Computed values

compound & space group & case & method & remark & result & experiment \\
\hline
rocksalt AgCl(001) & Fm-3m, No. 225 & 10.9 Å thick & PET-OMAD-S (machine-learned potential) & - & surface energy γ 0.18 J m⁻² & - \\
BiCuSeO(100) & P4/nmm, No. 129 & 7.7 Å thick & PW91 & doubtful: it includes the strain energy of another functional's geometry & surface energy γ 0.38 J m⁻² & - \\
ZrNb2 & Fd-3m & - & PBEsol & - & unit-cell edge length a 7.757 Å & - \\
Al2GaP2As & Imm2 & (010) surface, 17.6 Å film & rSCAN & - & electron affinity (EA) 4.36 eV & - \\
L10 NiFe(110) & P4/mmm, No. 123 & 3.5 Å thick & PBEsol & - & surface energy γ 2.68 J m⁻² & - \\
LaIn3 & Pm-3m & - & PBEsol & doubtful: it includes the strain energy of another functional's geometry & ΔH_f -0.52 eV per atom & formation enthalpy -49.94 kcal/mol (AuCu3 type, 298 K, DTA) \\
orthorhombic TiNiSi(010) & Pnma, No. 62 & 3.6 Å thick & r²SCAN & - & work function φ 4.47 eV & - \\
Rb2KScH6 & Fm-3m & (110) surface, 6.5 Å film & PBEsol & - & electron affinity (EA) 1.54 eV & - \\
PtTe2 & P-3m1, No. 164 & arsenic substitutional on tellurium, 1-in-18 replacement & PET-MAD-S 1.6 (machine-learned potential) & doubtful: it includes the strain energy of another functional's geometry & energy of substitution 0.36 eV & - \\
reidite (ZrSiO4) & I41/a, No. 88 & (001) slab, 8.0 Å thick & LDA & - & VBM depth below vacuum 7.71 eV & - \\
Ga3AsSb2 & P3m1, No. 156 & tellurium substitutional on arsenic, 1-in-4 replacement & PBE & - & DOS near E_F (about ±0.4 eV) 0.129 states/eV per atom & - \\
BiSb3Te6 & - & neutral vacant tellurium site (site 6 of 6) in a sheet, cell size N_atoms = 20 & LDA & - & out-of-plane distance between the outermost atoms 7.292 Å; mean radial displacement of the defect's first coordination shell (positive outward) -0.062 Å; maximum host-atom displacement 0.219 Å & - \\